Calculated properties

CsH2SI in #11, Te_I defect, 1 in every 6 substituted by PBEsol => net spin moment of the cell 1.002 μB, largest spin moment on one atom 0.419 μB